Computed values

[r2SCAN+rVV10] MgCd2SnSe4 (space group Imm2): volume = 28.0 Å³ per atom
[PBEsol+SOC] tetragonal MgTaOs2 (space group P4/mmm): volume = 15.3 Å³ per atom
[DFT-HSE06] tetragonal Ti2FeIr2PdZn2 (space group P-4m2): volume = 13.7 Å³ per atom
[DFT-PBEsol] InBiV2O8 (space group I-4): volume = 11.7 Å³ per atom
[MACE-MPA-0 (machine-learned potential)] orthorhombic Mn2Fe5Ni (space group Imm2): volume = 10.9 Å³ per atom
[DFT-PBEsol] monoclinic Ag2Te2S (space group C2/m), +1.5% [010] uniaxial strain: volume = 26.1 Å³ per atom
[rev-vdW-DF2] tetragonal RuAu2O5 (space group I4mm): volume = 14.1 Å³ per atom
[PET-OMat-S (machine-learned potential)] orthorhombic Pb4Sn3S7 (space group Imm2), -3% [100] uniaxial strain: volume = 25.9 Å³ per atom